{"compound": "perovskite KMgF3", "system": "K self-interstitial, in the growth that favours it most", "method": "r²SCAN with HSE06 band edges", "remark": "further charges may be stable", "formation energy (charge +1, Fermi level at VBM) [eV]": -2.89}
{"compound": "orthorhombic LaMg2NbN4", "space_group": "Pmn21", "system": "W-for-Nb substitution, in the growth that favours it most", "method": "r²SCAN with HSE06 band edges", "remark": "further charges may be stable", "formation energy (charge +1, Fermi level at VBM) [eV]": -2.20, "formation energy (charge -1, Fermi level at VBM) [eV]": 4.94}
{"compound": "monoclinic Ag2SeO3", "space_group": "P21/c", "system": "Cl-for-O substitution, site 4e at 0.27 0.53 0.31, in equilibrium with the phases into which the crystal would decompose", "method": "r²SCAN with HSE06 band edges", "formation energy (charge +1, Fermi level at VBM) [eV]": -0.33}
{"compound": "Ta6O13(TeO3)2", "space_group": "P63/m", "system": "Te on Ta's site, in the growth that favours it most", "method": "r²SCAN+rVV10 with HSE06 band edges", "formation energy (charge +1, Fermi level at VBM) [eV]": -1.55, "formation energy (charge 0, Fermi level at VBM) [eV]": 1.27, "formation energy (charge -1, Fermi level at VBM) [eV]": 3.51}
{"compound": "α-V2O5", "space_group": "Pmmn", "system": "Co on V's site, in the growth that favours it most", "method": "r²SCAN+rVV10 with HSE06 band edges", "formation energy (charge +1, Fermi level at VBM) [eV]": 1.61, "formation energy (charge 0, Fermi level at VBM) [eV]": 2.88, "formation energy (charge -1, Fermi level at VBM) [eV]": 5.11, "formation energy (charge -2, Fermi level at VBM) [eV]": 7.64}
{"compound": "huanzalaite (MgWO4)", "system": "Mg on the W site, in the growth that favours it most", "method": "r²SCAN with HSE06 band edges", "formation energy (charge +2, Fermi level at VBM) [eV]": 4.12, "formation energy (charge +1, Fermi level at VBM) [eV]": 4.88, "formation energy (charge 0, Fermi level at VBM) [eV]": 6.43, "formation energy (charge -1, Fermi level at VBM) [eV]": 8.08, "formation energy (charge -2, Fermi level at VBM) [eV]": 10.17, "formation energy (charge -3, Fermi level at VBM) [eV]": 13.46}
{"compound": "WOF4", "space_group": "I4", "system": "Ta on W's site, in the growth that favours it most", "method": "r²SCAN+rVV10 with HSE06 band edges", "remark": "further charges may be stable", "formation energy (charge 0, Fermi level at VBM) [eV]": 2.52, "formation energy (charge -1, Fermi level at VBM) [eV]": 5.12}
{"compound": "zircon-type ScAsO4", "space_group": "I41/amd", "system": "O self-interstitial, in the growth that favours it most", "method": "r²SCAN with HSE06 band edges", "remark": "further charges may be stable", "formation energy (charge +2, Fermi level at VBM) [eV]": 0.61, "formation energy (charge +1, Fermi level at VBM) [eV]": 2.06}
{"compound": "Sr2VN3", "space_group": "C2/c", "system": "Si on V's site, in the growth that favours it most", "method": "r²SCAN with HSE06 band edges", "formation energy (charge 0, Fermi level at VBM) [eV]": 0.88}
{"compound": "tetragonal Pb2ZrTiO6", "space_group": "P4mm", "system": "Nb-for-Zr substitution, in the growth that favours it most", "method": "r²SCAN with HSE06 band edges", "remark": "further charges may be stable", "formation energy (charge +1, Fermi level at VBM) [eV]": -2.16, "formation energy (charge 0, Fermi level at VBM) [eV]": 0.79, "formation energy (charge -1, Fermi level at VBM) [eV]": 4.40}
{"compound": "cubic SrTiO3", "space_group": "Pm-3m", "system": "Fe-for-Sr substitution, in the growth that favours it most", "method": "r²SCAN with HSE06 band edges", "remark": "The perfect crystal gains by a distortion that a defect or a carrier set off in another calculation, so it is probably unstable at 0 K, and these numbers are for the undistorted form", "formation energy (charge +2, Fermi level at VBM) [eV]": -2.27, "formation energy (charge +1, Fermi level at VBM) [eV]": -0.94}
{"compound": "monoclinic Ag2PO3F", "space_group": "C2/c", "system": "Ag self-interstitial, in the growth that favours it most", "method": "r²SCAN with HSE06 band edges", "remark": "further charges may be stable", "formation energy (charge +1, Fermi level at VBM) [eV]": -0.43}